Simulation summary

According to r²SCAN+rVV10, polar Pca2₁ orthorhombic ZrO₂ ((011) film at +1% in-plane biaxial strain, single-domain switching, polar and nonpolar (spacer) layers trading places) (remark: not checked against measurements) has a switching barrier of 44.1 meV per formula unit, a spontaneous polarization (half the charge switched along c) of 51.0 μC/cm² and a spontaneous polarization (normal to the film) of 35.6 μC/cm². According to PBEsol on HSE06 geometries, the lanthanum–phosphorus complex (LaHf–PSi) in zircon-type HfSiO₄ (charge +1, spin 1/2, about C2v symmetry, nucleus: O with 1 Si at 1.62 Å, 1 Hf at 2.20 Å and 1 La at 2.29 Å, 2.64 Å from the atom with the most spin, mean of 2 alike) (remark: not a gapped ground state in this method) has an isotropic ¹⁷O hyperfine coupling a of -6.73 MHz, an axial ¹⁷O hyperfine coupling b (A∥ = a + 2b) of -12.5 MHz, a quadrupole coupling eQVzz/h of ¹⁷O of 2.65 MHz and a net spin on the atom (in its Voronoi cell) of 0.085 electrons. According to RPBE on r²SCAN geometries, Cd migration by the vacancy mechanism in HfC in Fm-3m (on Hf's site, paired with a vacancy of Hf, rich limits set by the pure elements or spontaneous vacancies, ignoring other compounds) (remark: the same calculation in r2SCAN missed its lab check; a lower resting form isn't counted; a lower path may be missing; diffusion in real samples may be far faster) has an activation energy of diffusion with equilibrium vacancies (Hf-rich) of 9.02 eV and an activation energy of diffusion with equilibrium vacancies (C-rich) of 7.90 eV. According to rev-vdW-DF2//r²SCAN+rVV10, the removal of one surface atom as SiBr3(g) on originally adsorbate-free Si(111) in the (2×2) adatom/rest-atom reconstruction, with 11.7 Br nm⁻² added by adsorption (cell area 1.53 nm²) (remark: not checked against measurements; a rebuilt layer, which a real surface needn't reach; an upper bound; this coverage is unstable against its neighbours, or a lower structure was missed) has a removal energy (at the easiest site found, with any ligands taken from the surface) of 1.21 eV. At the harmonic transition-state theory on RPBE//rev-vdW-DF2 level, the reaction Ir(EtCp)(cod)* → Ir(cyclo[CCH2CH2CHCHCH2CH2CH])(EtCp)* + H* on Ir(211) precovered with 7.7 O per nm² (1.82 nm² cell, cod: 1,5-cyclooctadiene) (remark: the barrier may be too high, as the path starts above the reactants' lowest state; may be too fast, as any rise to the separated fragments isn't counted) shows a log10 of the forward rate constant in s⁻¹ (200 °C) of -14.3, a log10 of the forward rate constant in s⁻¹ (300 °C) of -9.4 and a log10 of the forward rate constant in s⁻¹ (400 °C) of -6.0. At the optB86b-vdW on r²SCAN geometries level, vacancy-mediated tin diffusion in RuSi in Pm3̄m, #221 (initial configuration Sn on Ru site plus V(Ru), ground-state pair has Sn shifted to the Si site) (remark: not checked against measurements; an upper bound; activation energies built on it missed their lab check) shows a migration barrier (in all three dimensions) of 3.19 eV and a top of the highest hop in which the guest moves (above the lowest guest-vacancy pair) of 1.18 eV. At the ωB97M-V//ωB97X-D3(BJ) level, the gas-phase dissociation Si(NMe2)(OEt)⁺ → Si(OEt) + NMe2⁺ (rearranged) (remark: not checked against measurements) shows a dissociation energy at 0 K of 1.74 eV. At the PBEsol level, Pd at the Σ19 (331)[1-10] symmetric tilt grain boundary in fcc Cu (one solute atom per 1.11 nm²) (remark: the same calculation in r2SCAN missed its lab check) shows a segregation energy from a substitutional site in bulk Cu (negative if bound) (most stable site) of -0.19 eV. According to PBEsol, zirconium diffusion along the Σ11 (113)[11̄0] symmetric tilt grain boundary in face-centered cubic aluminum (remark: the same calculation in r2SCAN missed its lab check) has a segregation energy from its most stable site in bulk Al (negative if bound) of -0.34 eV. At the harmonic transition-state theory on rev-vdW-DF2 level, the reaction SiH2I2* → SiH2I* + I* on Si-terminated tetragonal MoSi2(112) precovered with 8.1 Cl per nm² (1.24 nm² cell) (remark: this method missed its lab check on clean surfaces' barriers; the surface itself rearranges; the layer has a lower arrangement that the search missed; the layer rearranges into a higher form than its reference, and a lower one may exist; may include a further rebuilding of the surface; the barrier may be too low, as DFT didn't follow the whole path) shows a log10 of the forward rate constant in s⁻¹ (200 °C) of -10.7, a log10 of the forward rate constant in s⁻¹ (300 °C) of -6.6 and a log10 of the forward rate constant in s⁻¹ (400 °C) of -3.7. At the r2SCAN level, an iron-for-yttrium substitution (FeY) in cubic Y₂O₃ (on Y bonded to 6 O at 2.28 Å on average, magnetization 3 μB per cell at charge +2 and 4 μB per cell at charge +1) (remark: a lower electronic state was found; from an extrapolated curve; such values missed their lab check) shows a relaxation energy (charge +2, from the geometry of charge +1) of 1.04 eV and a Huang Rhys factor (charge +2, from the geometry of charge +1) of 24. At the PBE0-D3(BJ)//ωB97X-D3(BJ) level, the pre-reaction complex of the gas-phase ligand exchange WHF₅ + AlH₃ → WH₂F₄ + AlH₂F (multiplicity = 1) (remark: not checked against measurements) shows an enthalpy at 298 K relative to the separated reactants of -106.2 kJ/mol. According to RPBE on rescaled rev-vdW-DF2 geometries, a single Ta_Ti substitution 4.2 Å below the (100) surface of TiN (remark: the same calculation in rev-vdW-DF2 missed its lab check on pure metals; run without spin, though it may be magnetic) has a substitution energy (Ta taken from solid Ta, Ti returned to solid Ti) of 1.50 eV. According to PBEsol, interstitial F at the ⟨100⟩ edge dislocation in Ta in Im-3m (Burgers vector ⟨100⟩, line along ⟨011⟩, glide plane (011), one defect per 9.3 Å of line) (remark: the same calculation in r2SCAN missed its lab check) has a binding energy to the dislocation (positive if they attract) of 1.79 eV. According to r2SCAN, an O atom (bonded to 4 In; 2.85 Å from the defect) at an O vacancy (charge 0; the missing O was bonded to 3 In and 1 Zn; nearest metals Zn at 1.6 Å, In at 2.0 Å, In at 2.0 Å, In at 2.9 Å and In at 3.1 Å) in indium zinc oxide (amorphous, 1 In per 1 Zn) (remark: not checked against measurements; a learned potential made the glass; with the core hole its sign may differ) has an initial-state O 1s binding-energy shift (relative to its element's mean in the defect-free film) of 0.55 eV and an initial-state O 1s binding-energy shift (relative to the same atom without the defect) of 0.17 eV. According to HSE06, the chlorine–nitrogen complex (ClC–NC) in 4H-SiC (4H polytype, charge +1, spin 1/2, on the hexagonal site of C and the hexagonal site of C, about C1 symmetry, nucleus: Si with 4 C at 1.88 to 1.90 Å and 1 Si at 2.64 Å, 2.64 Å from the atom with the most spin) has a net spin on the atom (in its Voronoi cell) of 0.057 electrons, a net s spin on the atom (in its PAW sphere) of 0.002 electrons, a net p spin on the atom (in its PAW sphere) of 0.003 electrons and a net d spin on the atom (in its PAW sphere) of 0.014 electrons. According to HISS, interstitial H near the interface of HfO2/SiO2 on Si0.5Ge0.5(001) strained to Si (1.3 Å into the amorphous SiO2 from interface 1, the upper (001) face of Si0.5Ge0.5 against SiO2, bonded to 1 Si at charge +1, bonded to 1 Si at charge -1) (remark: one site in one model; its rebonding leaves an atom further out short of a bond; not converged with the cell's size; the same calculation in HSE06 missed its lab check) has an effective correlation energy U (charge 0) of -0.21 eV. According to PBEsol, the band of the antisymmetric Zn-O stretch of O bonded to Al and two Zn (one mode per cell) at the reacting site after the step AlMe2* → AlMe* + Me* (earlier: AlMe3 monomer dissociates at its bond to Me) on adsorbate-free amorphous InGaZnO₄ (simulation cell of 1.2 nm²) (remark: such values missed their lab check in r2SCAN+rVV10; one small patch, and a learned potential made the glass; the product may have lower forms) has a harmonic wavenumber of 475 cm-1. According to r2SCAN, P on Ge's site with added H near the interface of pseudomorphic Si0.5Ge0.5 on Si(001) (in the Si₀.₅Ge₀.₅, 3.5 Å away from interface 1) (remark: one site in one model; the passivant doesn't stay bonded at the defect; not checked against measurements) has a binding energy (positive if bound) relative to interstitial H 8.1 Å into the Si0.5Ge0.5 (Fermi level at the VBM of Si0.5Ge0.5) of 0.38 eV, a binding energy (positive if bound) relative to interstitial H 8.1 Å into the Si0.5Ge0.5 (Fermi level at mid-gap of Si0.5Ge0.5) of 0.49 eV and a binding energy (positive if bound) relative to interstitial H 8.1 Å into the Si0.5Ge0.5 (Fermi level at the CBM of Si0.5Ge0.5) of 0.49 eV. According to transition-state theory on r²SCAN+rVV10, the reaction Si-O + HCl → Si-Cl + H-O of one molecule with one Si-O bond in Si₄O₅N₂ with an amorphous structure (a single 1.63 Å bond, picked for its low TS energy, between the attacked Si (bound to 3 O, 1 N) and the leaving O (bound to 2 Si, bond angle 131°)) (remark: not checked against measurements; a learned potential made the glass; may be several orders of magnitude too high; rough, as the saddle's unstable mode wasn't resolved; the attacked bond doesn't fully break; no tunnelling or back reaction) has a log10 of the rate constant in s⁻¹ (once the molecule is beside the bond, 25 °C) of -4.2 and a log10 of the rate per bond in s⁻¹ (in equilibrium with the gas at 1 bar, 25 °C) of -4.4. At the PBEsol ΔSCF on r²SCAN geometries level, F on O's site next to Mg on Sc's site in cubic Sc2O3 in Ia-3 (charge 0, on the Sc site with 6 O at 2.12 Å, atom: Mg with 5 O at 2.04 to 2.11 Å and 1 F at 2.20 Å, part of the defect) (remark: such values missed their lab check, which had only other elements; the frozen core may make Mg's shifts 10 to 20% too large) shows a core-level Mg 2p binding-energy shift (relative to Mg on Sc's site at charge -1) of 0.42 eV. According to PBEsol on HSE06 geometries, an O vacancy (charge +2; 3.3 Å into the amorphous Al2O3 from the interface; nearest its centre are Al at 2.1 Å, Al at 2.2 Å and O at 2.4 Å) in a stack of Al₂O₃ on In₃GaZn₂O₈ (both amorphous) (remark: atoms' shifts narrowly missed their lab check; one small model of the interface; includes a wider rearrangement of the stack) has an initial-state Al 2p binding-energy shift caused by the defect (one atom 2.1 Å from the defect's centre) of 0.89 eV, an initial-state Al 2p binding-energy shift caused by the defect (one atom 2.2 Å from the defect's centre) of 0.33 eV, an initial-state O 1s binding-energy shift caused by the defect (one atom 2.4 Å from the defect's centre, the 4th highest in value of 4 sorts there) of 0.71 eV, an initial-state O 1s binding-energy shift caused by the defect (one atom 2.4 Å from the defect's centre, the 3rd highest in value of 4 sorts there) of 0.83 eV, an initial-state O 1s binding-energy shift caused by the defect (one atom 2.4 Å from the defect's centre, the 2nd highest in value of 4 sorts there) of 1.00 eV and an initial-state O 1s binding-energy shift caused by the defect (one atom 2.4 Å from the defect's centre, the highest in value of 4 sorts there) of 1.14 eV. According to ωB97M-V/SMD//B3LYP-D4 with no outer waters, [Cu(C₆H₅O₃)(H₂O)₄]+ in water (octahedral, doublet, ligand bound by 1 carbonyl O and 1 phenolic O; ligand, in any protonation state: maltolate) has a Wiberg bond order from Cu to the ligand's phenolic O of 0.27, a Wiberg bond order from Cu to the ligand's carbonyl O of 0.22, a lowest Wiberg bond order from Cu to water of 0.06 and a highest Wiberg bond order from Cu to water of 0.15. According to HSE06 on r²SCAN geometries, an In atom (bonded to 5 O; 3.99 Å from the defect) at an O vacancy (charge +2; the missing O was bonded to 2 In and 2 Zn; nearest metals Zn at 1.8 Å, In at 2.6 Å, Zn at 2.6 Å, In at 2.7 Å and In at 3.4 Å) in amorphous In-Ga-Zn oxide (In:Ga:Zn = 2:1:3) (remark: such values missed their lab check, which had only other elements; a learned potential made the glass; includes a lasting rearrangement of the glass) has a quadrupole coupling C_Q of ¹¹⁵In of 189 MHz. At the r2SCAN level, interstitial Pd in amorphous W₂C (initially placed in the largest voids and relaxed, averaged over sites) (remark: a learned potential made the glass) shows a Bader charge of Pd (at rest) of -0.43 e, a Bader volume of Pd (at rest) of 15.2 Å³, a magnetic moment of Pd (at rest) of 0 μB and a distance from Pd to its nearest atom (at rest) of 2.17 Å. At the harmonic transition-state theory on RPBE//rev-vdW-DF2 level, the decomposition of SiH₃CH₃* to CH₃* + SiH₃* on CH₂CHCH₂-covered Ni/Si-terminated NiSi(111) at 1.7 CH₂CHCH₂/nm² (A = 1.16 nm²) shows a log10 of the backward rate constant in s⁻¹ (300 °C, per site at unit coverages) of -9.8 and a log10 of the reaction probability per collision from the gas (300 °C, if the layer doesn't block it) of -17.9. According to HSE06 ΔSCF, an In atom (bonded to 5 O at 2.05 to 2.26 Å; 2.3 Å from the defect's centre; 1.3 Å into the amorphous InGa3Zn2O8 from the interface) at an O vacancy with added 2 F (charge 0; 0.3 Å into the amorphous HfO2 from the interface) in a stack of HfO₂ on InGa₃Zn₂O₈ (both amorphous) (remark: atoms' shifts narrowly missed their lab check; one small model of the interface) has a core-level In 3d binding-energy shift (relative to the mean line inside the amorphous InGa3Zn2O8 without the defect) of -0.15 eV. At the r²SCAN+rVV10 level, the reaction Si-Si + HCl → Si-Cl + H-Si of one molecule with one Si-Si bond in amorphous SiOₓ with x = 1.5 (modelled as Si44O66) (at one 2.33 Å bond picked as typical, with the attacked Si bonded to 3 O and 1 Si, and the leaving Si to 1 O and 3 Si at angles of 104°, 108° and 114° to the bond) (remark: the glass is a bond-switching model) shows a zero-point correction to the energy of the molecule beside the bond before it reacts (relative to the free gas and the empty glass) of 0.04 eV and a zero-point correction to the reaction energy (from the free gas and the empty glass) of 0.09 eV. At the HISS level, a C dangling bond (backed by three Si, a C adatom over a second-layer C) with P in place of the C near the interface of SiO2 on the polar faces of 4H-SiC (0.4 Å into a-SiO₂ from interface 1 (a-SiO₂ on Si-face (0001) 4H-SiC)) (remark: one site in one model; the same calculation in HSE06 missed its lab check) shows a transition level above valence band of 4H-SiC (+2/+1) of 0.83 eV and a transition level above valence band of 4H-SiC (+1/0) of 1.27 eV. According to r2SCAN, an In atom (bonded to 5 O; 3.20 Å from the defect) at an O vacancy holding two H (charge 0; as two H on metals; the missing O was bonded to 3 Ga; nearest metals Ga at 1.6 Å, Ga at 2.1 Å, Ga at 2.4 Å, In at 3.3 Å and Ga at 3.4 Å) in indium gallium oxide (amorphous, 1 In per 1 Ga) (remark: not checked against measurements; a learned potential made the glass; includes a lasting rearrangement of the glass; with the core hole its sign may differ) has an initial-state In 1s binding-energy shift (relative to its element's mean in the defect-free film) of 0.07 eV and an initial-state In 1s binding-energy shift (relative to the same atom without the defect) of 0.02 eV. At the PBEsol on r²SCAN geometries level, vacancy-mediated lithium diffusion in OsAl in Pm3̄m, #221 (substitutional on the Al site, paired with an Al vacancy, chemical potentials limited by the elemental phases or spontaneous vacancy formation, competing compounds neglected) (remark: the same calculation in r2SCAN missed its lab check; a lower, disordered structure isn't counted; a lower path may be missing; diffusion in real samples may be far faster) shows an activation energy of diffusion with equilibrium vacancies (Os-rich) of 5.30 eV and an activation energy of diffusion with equilibrium vacancies (Al-rich) of 6.01 eV. At the ωB97M-V/SMD//B3LYP-D4 level, Ge(OGeH₃)₂(OH)-OGeH₃ in an aqueous medium (pre-attack state, target bond denoted by the dash) shows a Ge-O Wiberg bond order (bond to the leaving group) of 0.79, an intrinsic atomic orbital charge on the central Ge of 1.75 e, an intrinsic atomic orbital charge on the leaving O of -0.94 e, a HOMO energy of -10.648 eV and a LUMO energy (may be a diffuse state) of 0.566 eV.